Computed values

C20H6F10N2 (P-1, #2) / r2SCAN+rVV10 / formation energy: -0.4 eV/atom
GdCl2 (R3m) / r2SCAN+rVV10 / formation energy: -2.4 eV/atom